- In3ScAl2N6 in Cm: DFT-PBE average distance from the Sc site to its 4 nearest neighbors 2.091 Å
- ScGa3Al4N8 in Cm: DFT-r2SCAN average distance from the Sc site to its 4 nearest neighbors 2.044 Å